| crystal | symmetry | case | method | remark | result |
|---|---|---|---|---|---|
| GaN(0001), with three Cl for every four top Ga atoms | - | etch step *GaCl2 + *N + HF(g) + HF(g) → *GaCl2-F + *N-H + HF(g) (HF splitting its H-F bond over GaCl2 and N, with a second HF as the proton's relay), 1.05 nm² cell | r²SCAN+rVV10 | the polar slab has an unscreened field | zero-point correction to the co-adsorption energy of both molecules before reaction 0.08 eV |
| amorphous multicomponent oxide with In, Ga and Zn cations in a mole ratio of 2:2:1 | - | O atom (bonded to 2 In and 1 Ga at 1.84 to 2.19 Å), defect-free, quenched sample 5 | LAK on r²SCAN geometries | such values missed their lab check; a learned potential made the glass | quadrupole coupling C_Q of ¹⁷O -3.16 MHz |
| one adsorbed Fe atom on an Ni(111) substrate | - | - | transition-state theory on r²SCAN+rVV10 with RPBE's prefactor | this method missed its lab check on barriers | rate per path of hopping in the easiest direction (25 °C) 4.6e+10 s⁻¹; rate per path of hopping in the easiest direction (100 °C) 1e+11 s⁻¹ |
| wurtzite Al$_{0.75}$Sc$_{0.25}$N with 8.33% Ga on the cation sublattice | - | (0001) film at +1% biaxial strain, one quasi-random Al32Sc12Ga4N48 cell, single domain | r²SCAN | not checked against measurements | elastic constant C11 316 GPa; elastic constant C12 135 GPa; elastic constant C13 123 GPa; elastic constant C33 233 GPa; elastic constant C44 109 GPa |
| (111) face of TiN with a full O adlayer, one-third H-capped, occupying the positions of the missing next N layer | - | Si atom (in C3H9Si; bonded to 3 C, and to O of the surface) of the adsorbed product of the step O-H* + SiMe3(NMe2) → O-SiMe3* + HNMe2, coverage 1.08 per nm² | r²SCAN ΔSCF on r²SCAN+rVV10 geometries | not checked against measurements; an idealized termination; the product may have lower forms; the hole is probably overscreened in this small cell | core-level Si 2p3/2 binding-energy shift (relative to Si bonded to N and 3 C in gaseous SiMe3(NMe2), after adding the adsorbate-free surface's work function) -1.14 eV; final-state (screening) part of the Si 2p3/2 shift (relative to Si bonded to N and 3 C in gaseous SiMe3(NMe2), after adding the adsorbate-free surface's work function) -1.47 eV |
| F/Si(100)-(2×1) with F-Si-Si-F dimers | - | etch step (*O)2(*SiF)SiF + HF(g) → (*O)2SiF2 + *SiHF (HF breaking the Si-Si dimer bond; O inserted in two of its back bonds), 1.18 nm² cell | transition-state theory on HSE06-D3(BJ)//r²SCAN+rVV10 with a CCSD(T) cluster correction | r2SCAN+rVV10 missed its lab check on barriers | log10 of the rate of crossing the barrier in s⁻¹ (from the gas at 1 Torr, per free site, 25 °C) -25.2; log10 of the rate of crossing the barrier in s⁻¹ (from the gas at 1 Torr, per free site, 250 °C) -13.1; log10 of the rate of crossing the barrier in s⁻¹ (from the gas at 1 Torr, per free site, 600 °C) -6.6; log10 of the rate constant of crossing the barrier in s⁻¹ (from the adsorbed state, 25 °C) -18.7; log10 of the rate constant of crossing the barrier in s⁻¹ (from the adsorbed state, 250 °C) -5.4 |
| amorphous HfO2 with 6.7 OH per nm² | - | reaction O-[C5H13O2Si]* + Hf(MeCp)2Me(OMe) → O-Hf(MeCp)2(OMe)* + [C5H13O2Si]Me* (Hf(MeCp)2Me(OMe) = methoxo(methyl)bis(methylcyclopentadienyl)hafnium) at a full inhibitor layer of trimethoxy(propyl)silane (bound by Si(nPr)(OMe)3 + H* → SiC5H13O2* + CH4O; 2.5 per nm²), less one molecule per cell,, 1.19 nm² cell | r²SCAN+rVV10 | not checked against measurements; a spectator ligand has slipped on or left its metal; an unconfirmed saddle; one patch of a glass that a learned potential made | transition-state energy (relative to the separated reactants) 1.00 eV; activation barrier (from the adsorbed state) 2.11 eV |
| amorphous indium-zinc oxide (1:3 In:Zn) | - | Zn atom (neighbours O at 1.88, 1.99, 2.03 and 2.08 Å; nearest metal Zn at 2.94 Å; 3.68 Å from the defect) at an O vacancy (charge +2; the missing O was bonded to 4 In; nearest metals In at 2.2 Å, In at 2.5 Å, In at 2.6 Å, In at 2.6 Å and Zn at 2.9 Å) | HSE06 ΔSCF on r²SCAN geometries | not checked against measurements; a learned potential made the glass; without the cell's charged background, about 0.2 eV higher per unit of positive charge | core-level Zn 2p binding-energy shift (relative to its element's mean in the defect-free film) 0.10 eV |
| aqueous cleavage of the Si-Br bond of Si(SiH3)3-Br (a cluster model of silicon after a halogen's etch) by water (helped by F⁻) | - | 3 further explicit waters, etchant at 1 mol/L, associative path | r²SCAN-D4/SMD//B3LYP-D4 | this method missed its lab check | Gibbs energy of the reactant complex relative to the separated reactants (25 °C) 31.2 kJ/mol; Gibbs energy of the intermediate relative to the separated reactants (adduct, 25 °C) 9.6 kJ/mol; Gibbs energy of the product complex relative to the separated reactants (25 °C) -31.7 kJ/mol |
| tetragonal ZrO$_{2}$ (zirconium dioxide) | P4$_{2}$/nmc | tetragonal structure, in tension along [001], other stresses relaxed | r²SCAN | past the first instability in r2SCAN | true tensile stress (at 20% tensile strain) 17.8 GPa; true tensile stress (at 22.5% tensile strain) 17.1 GPa |
| H loss from cyclo[C(CCH)CCHCHCH]* to the surface, giving cyclo[C(CC)CCHCHCH]* + H*, on Al/Ir-terminated IrAl(110) | - | - | optB88-vdW//rev-vdW-DF2 | not checked against measurements | reaction energy (each species adsorbed separately) 0.39 eV |
| gaseous PhCOOH | - | name: benzoic acid | binary-encounter-Bethe (BEB) theory on Hartree-Fock orbitals with an ωB97M-V threshold | not checked against measurements | electron energy at the peak of the ionization cross section 82 eV |
| a-SiO$_{2}$ with OH:Si = 1:6 (Si$_{36}$O$_{75}$H$_{6}$ cell) | - | one HCl molecule, at one cell's bottleneck, in a ring of 10 Si and 10 O atoms, centred 2.24 Å from the nearest atom of the undisturbed glass, closest contact H to O 2.12 Å | r²SCAN+rVV10 | not checked against measurements; the glass is a bond-switching model | barrier to permeation (highest point of the easiest path through the glass, relative to the free gas) 0.46 eV; barrier to diffusion (highest point of the easiest path through the glass, relative to the lowest site) 0.93 eV; zero-point correction to the barrier to permeation 0.06 eV |
| N in place of one Al atom 2.4 Å below the Al(111) surface | - | N relaxes off the site | rev-vdW-DF2 | metastable, as a structure with a displaced host atom lies lower | height of N above the clean surface's top atoms -1.07 Å; displacement of N from the lattice site 2.34 Å; distance from N to the nearest Al 1.98 Å; Bader charge of N -2.61 e; largest displacement of a host atom 0.28 Å |
| uncovered (0001) face of cobalt | - | C atom (in C10H9Ru; bonded to 2 C and Ru, and to 3 Co of the surface) of reacted RuCp2 (split into C10H9Ru (on Co) and H (on Co)), coverage 1.19 per nm² | r²SCAN ΔSCF on r²SCAN+rVV10 geometries | its lab check passed, but had no case like this; other products may be lower | core-level C 1s binding energy (from the Fermi level, calibrated to one measured line) 284.19 eV |
| gaseous SnMe3(NC4H8) | - | NC4H8: pyrrolidino | PBE0-D3(BJ) | - | dipole moment 0.84 D; HOMO energy -5.73 eV; computed HOMO-LUMO gap 5.35 eV; zero-point energy 594.1 kJ/mol; standard entropy at 298 K 495 J/(mol K); harmonic wavenumber of the strongest infrared band 2904 cm-1 |
| vacuum-separated Hf$_{0.5}$Zr$_{0.5}$O$_{2}$ (011) slab containing 8 cation layers and constructed from the monoclinic structure (space group P21/c) | - | Hf and Zr in alternate planes, with 5 H2O taken up on each face per 38 Å² cell | r²SCAN+rVV10 | not checked against measurements; some molecules are loosely bound and turn easily; sensitive to the arrangement of H | magnitude of the difference between its faces' vacuum levels 0.01 eV; change in ionisation energy from the bare film (from the bulk band edge, mean of both faces) -0.50 eV |
| Al(CH$_{3}$)$_{2}$Cl$_{2}$ on Al-terminated θ-CuAl$_{2}$(001) | - | - | RPBE//rev-vdW-DF2 | the same calculation in rev-vdW-DF2 missed its lab check; some starts fell apart, so it may be short-lived | formation energy (against Al(s), CH4(g), HCl(g) and H2(g)) -1.55 eV |
| SiGe (F-43m) at a substitutional Al doping level of 7.3×10²⁰ cm⁻³ (Ge-site dopant fraction x = 3.12%) | - | ordered alloy, periodic array of neutral dopants, at the undoped r2SCAN lattice, no spin-orbit coupling | r²SCAN | the same calculation in HSE06 missed its lab check | computed change in the band gap (undoped host with as many holes in jellium) 0.016 eV; optical effective mass (undoped host with as many holes in jellium) 0.318 m_e; unscreened plasma energy (undoped host with as many holes in jellium) 1.78 eV |
| otherwise clean Ge(001)-2x1 strained in plane by −1.5% | - | reaction SiH2* → SiH* + H* (decomposition of an adsorbed fragment; the group's H moves to a surface Ge atom that is two bonds from its site) bridging the two atoms of one dimer (Ge and Ge), 2.48 nm² cell | HSE06-D3(BJ)//r²SCAN+rVV10 | r2SCAN+rVV10 missed its lab check on barriers | activation barrier 1.45 eV; reverse barrier 1.12 eV |
| elementary step TiI4(ads) + H(ads) → TiI3(ads) + HI(ads) on the Al-terminated (110) surface of Al3Ti | - | - | r²SCAN+rVV10//rev-vdW-DF2 | the same calculation in rev-vdW-DF2 missed its lab check; may include the slab's own magnetism; probably too high; only an estimate, as no saddle converged | activation barrier from the separately adsorbed reactants 1.78 eV |
| aqueous cleavage of the Ga-O bond of Ga(OH)2(H2O)-OSn(OH)3 (a cluster model of an oxide of In, Ga, Zn or Sn, such as IGZO or ITO) by water | - | 3 further explicit waters, in pure water, hydrolysis | ωB97M-V/SMD//B3LYP-D4 | this method missed its lab check; includes the metal's uptake of water; the metal may hold too few waters; forms with a further bridge, which can be much lower, were left out | electronic energy of the reactant complex relative to the separated reactants -119.0 kJ/mol; electronic energy of the transition state relative to the separated reactants (Ga-O breaks) -85.3 kJ/mol; electronic energy of the product complex relative to the separated reactants -99.2 kJ/mol |
| V_O in amorphous Ga-Zn-O (Ga:Zn = 2:1 at. ratio) | - | - | HSE06 + transition-state theory with r²SCAN prefactors | a learned potential made the glass; not checked against measurements | standard deviation over samples of the activation energy of the defect's diffusivity (charge +2, 100 to 400 °C) 0.30 eV |
| amorphous InGaZnO4 (cooled at 270 K/ps) | - | O atom (bonded to 3 In and 1 Ga; 3.13 Å from the defect) at an O vacancy holding two H (charge 0; as two H on metals; the missing O was bonded to 2 In, 1 Ga and 1 Zn; nearest metals Ga at 1.8 Å, In at 2.2 Å, In at 2.3 Å, Zn at 2.3 Å and In at 3.6 Å) | r²SCAN | not checked against measurements; a learned potential made the glass; with the core hole its sign may differ | initial-state O 1s binding-energy shift (relative to its element's mean in the defect-free film) -0.02 eV; initial-state O 1s binding-energy shift (relative to the same atom without the defect) -0.04 eV |